PBEsol run on Al3 Au1 Sc2 (P6₃/mmc) (remark: without LO-TO splitting) finished: top zone-centre optical mode = 449 1/cm
EAM (force field) run on Zr4CoPd (P4/mcc) (remark: without LO-TO splitting) finished: top zone-centre optical mode = 253 1/cm
PBEsol run on O1 Sr1 Te1 Zn1 (Cmc2₁) (remark: without LO-TO splitting) finished: top zone-centre optical mode = 488 1/cm
SevenNet-0 (machine-learned potential) run on Bi1 Mg1 Rb1 (P4/nmm) (remark: without LO-TO splitting) finished: top zone-centre optical mode = 193 1/cm
SevenNet-0 (machine-learned potential) run on Mn6Co5Ni (Immm) (remark: without LO-TO splitting) finished: top zone-centre optical mode = 233 1/cm
MACE-MPA-0 (machine-learned potential) run on Sc2RhGeSi (C2/m) (remark: without LO-TO splitting) finished: top zone-centre optical mode = 383 1/cm
rVV10 run on Cr1 S6 Sb2 (C2/m) (remark: without LO-TO splitting) finished: top zone-centre optical mode = 328 1/cm
PBEsol run on NiSn2 (Pnma) (remark: without LO-TO splitting) finished: top zone-centre optical mode = 227 1/cm